H at the (10-13)[1-210] symmetric tilt grain boundary of hcp Ru, one solute atom per 0.67 nm² | GGA-PBEsol (remark: the same calculation in r2SCAN missed its lab check) | min E_seg vs. interstitial solute in bulk Ru (E_seg < 0: segregation favored) -0.26 eV